## a-SiO2 (4.1 OH/nm²), trichloro(propyl)silane adsorbed, slab cell with a surface area of 1.45 nm²
transition-state theory on ωB97M-V//r2SCAN+rVV10 results
remark: not checked against measurements; one patch of a glass that a learned potential made; the slab has a lower form
Arrhenius activation energy for molecular desorption (250 °C): 0.77 eV
150 °C rate constant for desorption as the intact molecule, as log10(k/s⁻¹): 8.5
250 °C rate constant for desorption as the intact molecule, as log10(k/s⁻¹): 10.3
350 °C rate constant for desorption as the intact molecule, as log10(k/s⁻¹): 11.4
450 °C rate constant for desorption as the intact molecule, as log10(k/s⁻¹): 12.3